[DFT-r2SCAN] SrTaNO2 [Ima2, #46]: theoretical E_g (direct) = 1.273 eV; vs experimental value: SrTaNO2 (perovskite, I4/mcm): optical gap = 2.2 eV (diffuse reflectance)
[DFT (LDA)] CClF3 [Cmc2_1, #36], at 2 GPa: volume per atom = 12 Å³/atom
[SevenNet-l3i5 (machine-learned potential)] InSc3N4 [R3m]: volume per atom = 15 Å³/atom
[DFT-r2SCAN] CdMoN2 [P6_3mc, #186]: density = 8.169 g/cm3, average nearest-neighbour interatomic distance = 2.110 Å, a-axis length = 2.968 Å, lattice parameter c = 12.60 Å, ⟨d⟩ from the Cd site to its 4 NNs = 2.354 Å
[DFT-PBEsol] K2RbAsF6 [Fm-3m]: median of the energy distribution of optical transitions = 9.473 eV
[MACE-MPA-0 (machine-learned potential)] Sn3Si3C4Ge2 [Cm, #8], under biaxial strain of -1.6% in the (001) plane: volume per atom = 16 Å³/atom
[TASK] La2MnAlO6 [R-3]: DOS near E_F (about ±0.2 eV) = 0.309 states/eV per atom, degree of spin polarisation around E_F = 100 %, largest on-site spin moment = 3.838 μB
[vdW-DF-cx] SrO2 [C2/c, #15], strained +0.75% in shear between [010] and [001] (remark: doubtful: the differences between the cells may be largely numerical noise or rounding): electron effective mass m* = 1.17 m₀
[DFT-HSE06] Pb3Si3N8 [P-6]: electron effective mass m* = 0.28 m₀
[DFT-PBEsol] Mg4IrAuIn2 [P-6m2, #187]: C33 = 123.1 GPa, C44 = 29.10 GPa, Poisson's ratio from the Hill-averaged bulk and shear moduli = 0.333, polycrystalline longitudinal elastic wave velocity v_l = 4.042 km/s, polycrystalline shear wave velocity = 2.023 km/s, Debye temperature from elastic wave velocities = 249.7 K
[DFT-HSE06] Ge8H26Al2N4 [P-1, #2]: electron effective mass m* = 0.57 m₀
[DFT-r2SCAN] MnPd11 [Immm, #71], under biaxial strain of -0.8% in the (001) plane (remark: not the ground state): net magnetization = 0.7 Bohr magnetons per atom